DFT results

When a C vacancy near the interface of SiO2 on 4H-SiC(11-20) (3.8 Å into the 4H-SiC from interface 2, at a site bonded to 4 Si, Fermi level at the VBM of 4H-SiC, against graphite) is calculated with DFT-HSE06 (remark: one site in one model; not checked against measurements), the formation energy for a defect charge of +2 is 1.69 eV.
When NBN(ads) on Mo(321) is calculated with rev-vdW-DF2 (remark: this method missed its lab check), the formation energy referenced to gas-phase NH$_{3}$, BH$_{3}$ and H$_{2}$ is -3.58 eV.